Calculated properties

crystal; symmetry; case; functional; remark; result
CaAgCuSi2 (100); I-4m2; 6.2-Å-thick slab; r2SCAN+rVV10+SOC; -; density of states within about 0.2 eV of the Fermi level 0.307 states/eV per atom
BeSe8; P1; middle pair; rev-vdW-DF2; -; "lattice constant a 6.860 Å; lattice constant b 7.259 Å; lattice constant c 9.818 Å; shortest distance between the two Be atoms 3.376 Å"
NaAuPbTe2; P-1; neutral Pb self-interstitial, 30-atom cell, chemical potentials of the pure elements; LDA; doubtful: it includes the strain energy of another functional's geometry; defect formation energy 0.86 eV
Pt3In2; P63/mmc; Si substituting for In (site 3 of 3), 1 in 16; r²SCAN; -; substitution energy 0.23 eV